Q: What does r²SCAN give for VTaP2 (vanadium tantalum phosphide) (space group P-3m1, trigonal) (lattice parameters set to VWP2 values)?
A: The DOS within ~0.2 eV of E_F is 0.470 states/eV per atom, the Drude plasma energy ħω_p averaged over directions is 3.454 eV, the Drude plasma frequency for light polarized in the basal plane is 3.545 eV, the direction-averaged ρλ is 15.72 10⁻¹⁶ Ω m², the in-plane ρλ product is 14.86 10⁻¹⁶ Ω m² and the c-axis resistivity–mean free path product is 17.77 10⁻¹⁶ Ω m².

Task: estimate the AM05 result for intermetallic WAl (space group P4/mmm, tetragonal).
Answer: DOS within ~0.2 eV of E_F 0.550 states/eV per atom and Fermi-surface average of v_F 7.691 10⁵ m/s

Task: estimate the PBEsol+SOC result for intermetallic V2Ru (space group P-3m1, trigonal).
Answer: DOS within ~0.2 eV of E_F 0.592 states/eV per atom

Task: estimate the r2SCAN+rVV10 result for intermetallic NiCu4 (space group I4/m, tetragonal) (lattice parameters set to TiCu4 values).
Answer: DOS within ~0.2 eV of E_F 0.445 states/eV per atom

Q: What does rev-vdW-DF2 give for Au4CuSi (gold copper silicide) (space group Cmmm, orthorhombic) (lattice parameters set to Au4CuGa values)?
A: The DOS within ~0.2 eV of E_F is 0.320 states/eV per atom.

Q: What does MS-B86bl give for Sc2Zr2CoNiZn2 (space group I4mm, tetragonal) (under 8 GPa pressure) (remark: doubtful: the average over energy may be far from the value at the Fermi level itself, and can even change the other way)?
A: The DOS within ~0.2 eV of E_F is 0.774 states/eV per atom.

Task: estimate the LDA+SOC result for HfMoSi2C4 (space group P3m1) (remark: doubtful: the average over energy may be far from the value at the Fermi level itself, and can even change the other way).
Answer: DOS within ~0.2 eV of E_F 0.361 states/eV per atom

Task: estimate the HISS+SOC result for intermetallic SrAg5 (space group F-43m, cubic).
Answer: DOS within ~0.2 eV of E_F 0.395 states/eV per atom

Task: estimate the r2SCAN+SOC result for intermetallic MgAu5Al (space group P4/mmm, tetragonal).
Answer: DOS within ~0.2 eV of E_F 0.282 states/eV per atom

Q: What does HSE give for HfNbO4 (hafnium niobium oxide) (space group I-4m2, tetragonal) (under 8 GPa pressure)?
A: The DOS within ~0.2 eV of E_F is 0.467 states/eV per atom.

Task: estimate the N12-SX result for CaAg4Sb2 (calcium silver antimonide) (space group R-3m, rhombohedral).
Answer: DOS within ~0.2 eV of E_F 0.136 states/eV per atom

Task: estimate the DFT-LDA result for intermetallic Li3Ga (space group Fm-3m, cubic) ((110) in-plane biaxial strain of -3.6%).
Answer: DOS within ~0.2 eV of E_F 0.366 states/eV per atom, Fermi-surface average of v_F 8.418 10⁵ m/s, strain energy 9.979 meV per atom and average in-plane stress (tensile positive) -3.283 GPa